Simulation summary

According to DFT (LDA), cubic LiZrRhPb [F-43m] has a calculated min. direct gap of 1.795 eV.
According to hybrid DFT (HSE06), monoclinic Pb2SnSe3 [C2/m] has a volume of 28.6 Å^3/atom.
According to r2SCAN+SOC, a (110) slab of cubic AuZnGe [F-43m] (t_film = 4.3 Å) (remark: doubtful) has a density of electronic states g(E) within roughly 0.2 eV on either side of the Fermi level of 0.416 states/eV per atom.
At the DFT (r2SCAN) level, a (100) slab of orthorhombic Ti5Ge [Cmmm] (t_film = 3.9 Å) shows a nearest-neighbor distance averaged over all atoms of 2.661 Å, a slab thickness between the outermost nuclei of 2.085 Å and a shortest nearest-neighbor distance of 2.659 Å.